Q: What does r2SCAN-D4//ωB97X-D3(BJ) give for the gas-phase ion-pair dissociation e⁻ + TiClBr → TiCl⁺ + Br⁻ + e⁻ (remark: not checked against measurements)?
A: The thermodynamic threshold energy at 0 K is 8.22 eV.

Task: estimate the PBE0-D3(BJ)//ωB97X-D3(BJ) result for the gas-phase dissociative electron attachment e⁻ + Bi(OMe) → Bi + OCH3⁻ (remark: not checked against measurements).
Answer: thermodynamic threshold energy at 0 K 0.72 eV

Task: estimate the ωB97M-V//ωB97X-D3(BJ) result for the gas-phase dissociative ionization e⁻ + MoMeCl5 → MoMeCl4 + Cl⁺ + 2 e⁻ (remark: not checked against measurements).
Answer: thermodynamic threshold energy at 0 K 14.07 eV

Task: estimate the PBE0-D3(BJ)//ωB97X-D3(BJ) result for free-electron attachment to vapor-phase SiCl(NH3) releasing one chlorine atom and leaving Si(NH3)⁻ as a loosely bound adduct of its fragments (remark: not checked against measurements).
Answer: thermodynamic threshold energy at 0 K 3.70 eV

Task: estimate the CCSD(T)//ωB97X-D3(BJ) result for the gas-phase dissociative electron attachment e⁻ + InH2(tBu) → InH2⁻ + tBu (remark: not checked against measurements).
Answer: thermodynamic threshold energy at 0 K 0.89 eV

Task: estimate the B2GP-PLYP-D3(BJ)//ωB97X-D3(BJ) result for the gas-phase ion-pair formation e⁻ + YCl2 → YCl⁺ + Cl⁻ + e⁻ (remark: not checked against measurements).
Answer: thermodynamic threshold energy at 0 K 7.95 eV

Q: What does CCSD(T)//ωB97X-D3(BJ) give for non-resonant production of the Ga⁺/O⁻ ion pair by electron impact on gaseous GaO (remark: not checked against measurements)?
A: The thermodynamic threshold energy at 0 K is 8.72 eV.

Task: estimate the PBE0-D3(BJ)//ωB97X-D3(BJ) result for the H-loss channel forming PH2PH⁻ in DEA to gaseous P2H4 (parent molecule: diphosphane) (remark: not checked against measurements).
Answer: thermodynamic threshold energy at 0 K 1.71 eV